First-principles data

Compound & Symmetry & Functional & Spectral position of the reflectivity minimum [nm] & dip reflectivity R$_{dip}$ [%] \\
\hline
Mn-Ni-Rh-Sn compound MnNiRhSn & F$\bar{4}$3m & r2SCAN meta-GGA & 410 & 33 \\
Mg-Ir-Ag compound Mg$_8$IrAg$_2$ & C2/m & r2SCAN meta-GGA & 620 & 62 \\